Simulation summary

single Ca atom on free-standing 1H-MoS2 monolayer with a double O_S substitution at one S column; RPBE on r²SCAN+rVV10 geometries (remark: not checked against measurements; assumes that the spin changes freely); barrier to cross the sheet from its landing position 5.72 eV
Mg adatom on free-standing 1L 1H-MoSe2 with one top-face Se atom exchanged for O; RPBE on r²SCAN+rVV10 geometries (remark: not checked against measurements); E_a for penetration of the sheet from above, from the landing site 4.02 eV; penetration barrier from below, relative to the landing site 3.47 eV
one Ga atom on substrate-free monolayer 1H-MoSe2 with a Mo-centred vacancy complex that includes all six Se neighbours, three from each face; r²SCAN+rVV10 (remark: not checked against measurements; the empty opening is metastable; the atom falls into the opening, which then holds it; a hop in from further out wasn't calculated; leaving the opening costs more); barrier to cross the sheet from its landing position 0.00 eV
one Se atom on free-standing graphene with a divacancy whose 4 rim atoms are replaced by N; HSE06-D3(BJ) on r²SCAN+rVV10 geometries (remark: r2SCAN+rVV10 missed the one such barrier measured; the top is no saddle, but the path's highest minimum; only between two bound sites, not for getting free; partly strain, at r2SCAN+rVV10's lattice constant); E_a for sheet penetration from the landing site 0.00 eV
one Br atom on free-standing graphene with a four-atom hole (one C and its three neighbours); r²SCAN+rVV10 (remark: r2SCAN+rVV10 missed the one such barrier measured; bonds of the sheet break open); E_a for sheet penetration from the landing site 0.88 eV; transition-state energy E_TS for penetration (isolated-atom reference) -0.43 eV; energy of the penetration transition state referenced to ½ Br2 0.73 eV; transition-state energy for passing through, relative to an adatom on the pristine sheet 0.31 eV
one Li atom on free-standing monolayer h-BN with a single B vacancy, at 4% biaxial tension; RPBE on r²SCAN+rVV10 geometries (remark: not checked against measurements; leaving the opening costs more); barrier to cross the sheet from its landing position 0.99 eV
one O atom on free-standing monolayer h-BN with a four-atom hole (one N and its three neighbours); r²SCAN+rVV10 (remark: r2SCAN+rVV10 missed the one such barrier measured; bonds of the sheet break open; only between two bound sites, not for getting free; leaving the opening costs more); E_a for sheet penetration from the landing site 0.05 eV; E_pen from the most stable site 0.20 eV
isolated In atom on suspended defect-free single-layer h-BN, strained 4% biaxially in tension; RPBE on r²SCAN+rVV10 geometries (remark: not checked against measurements); barrier to cross the sheet from its landing position 8.18 eV